DFT (r2SCAN) run on LiBe2AlS4 (Pna21) finished: lattice thermal conductivity along a at 300 K by the Boltzmann equation in r2SCAN = 21.12 W/(m K), lattice thermal conductivity along b at 300 K by the Boltzmann equation in r2SCAN = 27.52 W/(m K), lattice thermal conductivity along c at 300 K by the Boltzmann equation in r2SCAN = 28.93 W/(m K), free path beyond which half of the heat is carried at 300 K by the Boltzmann equation in r2SCAN = 208.1 nm, mean lattice thermal conductivity with one isotope of each element at 300 K by the Boltzmann equation in r2SCAN = 26.34 W/(m K), share of the heat-carrying phonons' scattering that is by four-phonon collisions at 300 K by the Boltzmann equation in r2SCAN = 5.0 %
DFT (r2SCAN) run on ordered Ba₁.₈₇₅Sr₀.₁₂₅BiAlO₆ (R3m) finished: density = 7.31 g/cm³, energy above competing phases = 82 meV/atom, cohesive energy = 5.10 eV/atom, states at Fermi level = 0.15 per eV per atom
strained cells' stresses (r2SCAN) run on AgInTe2 (I-42d), temperature: 600, bands: hse06, carriers: holes, doping: 19 finished: longitudinal modulus, as AMSET was given it = 60 GPa
a learned potential, on a structure that the potential relaxed and DFT didn't run on ordered Hf₀.₅Ti₀.₅Re (Fm-3m) finished: volume by a learned potential, on a structure that it relaxed and DFT didn't = 16.16 Å³ per atom, formation energy by a learned potential, on a structure that it relaxed and DFT didn't = -0.293 eV per atom, energy above rivals by a learned potential, on a structure that it relaxed and DFT didn't = 134 meV per atom
isotropic Eliashberg theory in r2SCAN run on Tm₃Pt₄ (R-3) finished: superconducting temperature by isotropic Eliashberg theory in r2SCAN = 0.0 K
DFT (r2SCAN) run on LiLa2Ge6 (Amm2) finished: width of the hyperbolic range of photon energy = 0.05 eV, chroma C* = 5, lightness L* = 79, redness a* = 1, yellowness b* = 5, least plasma energy over polarisations = 2.01 eV
DFT (r2SCAN) run on TaW2Si6 (C222), (201) surface finished: work function = 4.4 eV
hybrid DFT (HSE06) run on PtZnP₆ (Pn-3) finished: density = 5.34 g/cm³, energy above competing phases = 164 meV/atom